Simulation summary

compound; case; theory; remark; result
non-crystalline In-Zn oxide of metal composition In:Zn = 1:2; In atom (bonded to 6 O at 2.17 to 2.34 Å), defect-free quenched configuration #7; r2SCAN with semicore states; "such values missed their lab check, which had only other elements; a learned potential made the glass"; ¹¹⁵In quadrupolar coupling constant C_Q 116 MHz
monoclinic gallia; Ti-for-Ga substitution complexed with a Ca-for-Ga substitution, charge +1, spin 1/2, on the Ga site with 6 O at a mean 2.00 Å and the Ga site with 6 O at a mean 2.00 Å, about C1 symmetry, nucleus: O with 3 Ga at 1.84 to 1.97 Å, 2.79 Å from the atom with the most spin; HSE06; -; "smallest-magnitude principal value of the ¹⁷O hyperfine tensor -1.93 MHz; ¹⁷O HFC principal value Aii (second largest in magnitude) -2.19 MHz; principal component of A(¹⁷O) with the largest absolute value -35.2 MHz; core contribution to the ¹⁷O Fermi contact term 9.16 MHz"
amorphous indium gallium zinc oxide with an atomic ratio of In:Ga:Zn = 1:3:6; "O atom (bonded to 1 Ga and 2 Zn; 3.99 Å from the defect) at interstitial H (charge +1; as a hydroxyl; nearest metals Zn at 2.4 Å, Zn at 2.4 Å, Zn at 2.6 Å, Ga at 2.8 Å and Zn at 2.8 Å)"; LAK on r2SCAN geometries; "such values missed their lab check; a learned potential made the glass; includes a lasting rearrangement of the glass; the sign means little, as η is near 1"; ¹⁷O C_Q -4.13 MHz
second transition state in the aqueous cleavage of the Sn-O bond of Sn(OH)3-OSn(OH)3 (a cluster model of SnO2) by oxalic acid; "3 further explicit waters, etchant at 1 mol/L, a path on which the metal first binds the new group; at this point: Sn-O forms"; ωB97M-V/SMD//B3LYP-D4; -; "Wiberg bond order (WBO) of the tin–oxygen bond to the leaving group 0.44; q_IAO(central Sn) 1.97 e; IAO partial charge of the leaving oxygen atom -0.83 e; Wiberg bond index (WBI) for the incipient Sn–O bond 0.06"
polar orthorhombic (Pca21) Hf0.5Zr0.5O2 with Be on 3.12% of the cation sites and compensating vacancies on 1.56% of the O sites; (001) epitaxial film, biaxial strain of 0%, alloy modelled by one Zr16Hf15BeO63 SQS, spatially uniform switching via a tetragonal structure; r2SCAN+rVV10; "this method missed its lab check; the tetragonal structure is distorted; real films switch at far lower fields"; "forward intrinsic coercive field (maximum-slope estimate from the switching path) 12.2 MV/cm; intrinsic Ec from the steepest slope of the path (backward) 9.5 MV/cm"
extra indium atom in compacted amorphous SiO2; charge state +1, averaged over cells; r2SCAN; the glass is a bond-switching model; "Bader atomic charge of In at the migration starting point 0.92 e; net magnetic moment (spin) before the hop 0.0 μ_B; In nearest-neighbor distance before migration 2.70 Å; strain energy of the glass in the initial state of migration 0.29 eV"
amorphous indium gallium zinc oxide with an atomic ratio of In:Ga:Zn = 1:1:2; "O atom (bonded to 2 Ga and 1 Zn; 2.03 Å from the defect) at an O vacancy with one H 3.1 Å away (charge -1; as H on metal; the missing O was bonded to 2 Ga and 1 Zn; the metals nearest to the vacant site are In at 1.8 Å, Zn at 2.1 Å, Ga at 2.7 Å, In at 3.0 Å and Ga at 3.1 Å)"; r2SCAN; "not checked against measurements; a learned potential made the glass; it may ionize in a larger cell; metals trap two of the electrons, and in HSE06 such forms are almost never as stable as charge +1; without the cell's charged background, about 0.2 eV higher per unit of positive charge; with the core hole its sign may differ"; "initial-state O 1s core-level binding energy shift relative to the O average in the defect-free film -0.43 eV; change in the atom's initial-state O 1s binding energy on introducing the defect -0.36 eV"
fluorinated α-phase Al2O3(0001) with 15.3 F per square nanometre; ligand transfer F* + AlCl2(CH3) → Cl* + AlFCl(CH3), which hands Cl to a top Al atom (originally bonded to 3 O and 3 F), A = 1.37 nm² per surface cell; rev-vdW-DF2//r2SCAN+rVV10; "not checked against measurements; a surface atom is also pulled from its site; the product has a lower form"; "net reaction energy including product desorption, relative to the separated reactants 2.24 eV; desorption energy of the product molecule 1.55 eV"